Crystal; Functional; Remark; Result
cubic LiBr(100)/half-Heusler ZrCoBi(100); r2SCAN+rVV10; -; "work of interfacial separation 0.604 J/m2; shortest interatomic distance across the interface 2.43 Å; interface dipole barrier -0.681 eV"
Im-3m K(110) on Pnnm PtGe2(101), fit 2; r2SCAN+rVV10; -; "work of interfacial separation 1.10 J/m2; shortest interatomic distance across the interface 3.21 Å; contact potential difference (CPD) -2.34 eV"
trigonal Sc2C(0001)/TiSi2(111) [Fddd]; r2SCAN+rVV10; -; "work of interfacial separation 2.91 J/m2; shortest interatomic distance across the interface 2.67 Å; contact potential difference (CPD) -0.365 eV"
P4/mmm TiAl(101) on F-43m BAs(110); r2SCAN+rVV10; this method failed a lab check: work of separation; work of interfacial separation 2.68 J/m2
hexagonal AlN(10-10)/rhombohedral Ga2O3(10-11), fit 2; r2SCAN+rVV10; -; "work of interfacial separation 2.57 J/m2; shortest interatomic distance across the interface 1.76 Å; interface dipole barrier -0.914 eV"
tetragonal TaAs(101)/cubic CdF2(111), fit 2; r2SCAN+rVV10; this method failed a lab check: work of separation; work of interfacial separation 1.68 J/m2
orthorhombic Pb2OClF(111)/monoclinic Ga2O3(100); r2SCAN+rVV10; -; "work of interfacial separation 0.544 J/m2; shortest interatomic distance across the interface 1.95 Å; interface dipole barrier -0.994 eV"
Pm-3m MgAg(100) on Fm-3m CaS(100); r2SCAN+rVV10; this method failed a lab check: work of separation; work of interfacial separation 0.736 J/m2
C2/m AlNbO4(001) on F-43m InP(100); r2SCAN+rVV10; -; "work of interfacial separation 0.524 J/m2; shortest interatomic distance across the interface 2.31 Å; interface dipole barrier -0.618 eV"
cubic VN(100)/cubic CaS(100), fit 2; r2SCAN+rVV10; this method failed a lab check: work of separation; work of interfacial separation 0.655 J/m2
hexagonal PtSb(10-11)/cubic Li2Te(111); r2SCAN+rVV10; this method failed a lab check: work of separation; work of interfacial separation 0.871 J/m2
B1 LiF(100)/orthorhombic SiS2(010); r2SCAN+rVV10; -; "work of interfacial separation 0.196 J/m2; shortest interatomic distance across the interface 3.09 Å; interface dipole barrier 0.168 eV"